DFT results

When BaZnSnF6 (space group P3) is calculated with r2SCAN meta-GGA, the nearest neighbours (Zn–F) is 1.98 Å, the nearest neighbours (Sn–F) is 2.21 Å and the nearest neighbours (Ba–F) is 2.67 Å.
When Ag2MgSnSe4 (space group I-4) is calculated with r2SCAN+rVV10, the nearest neighbours (Sn–Se) is 2.55 Å, the nearest neighbours (Mg–Se) is 2.56 Å and the nearest neighbours (Ag–Se) is 2.63 Å.